Simulation summary

Within r2SCAN shifted to the HSE06 gap, Al(H2PO2)3 in C2/c is found to have a lowest photon energy with direct absorption coefficient α_dir ≥ 1 μm⁻¹ of 7.68 eV, a calculated absorption threshold measured from the band-gap energy of 0.29 eV, a lowest photon energy with direct absorption coefficient α_dir ≥ 10 μm⁻¹ of 7.97 eV, a direct absorption coefficient at 589 nm of 0.00 per μm and an ideal PCE at 0.5 μm absorber thickness (direct transitions only) of 0.0 %.

Within r2SCAN+rVV10, C16H19NO3 in P-1 is found to have a C 2p orbital occupancy per atom of 2.8, a carbon 2p band centre (filled states only, valence band top at zero) of -4.80 eV, a H 1s orbital occupancy per atom of 0.7, a hydrogen 1s band centre (filled states only, valence band top at zero) of -5.60 eV, an O 2p orbital occupancy per atom of 4.5 and an oxygen 2p band centre (filled states only, valence band top at zero) of -4.27 eV.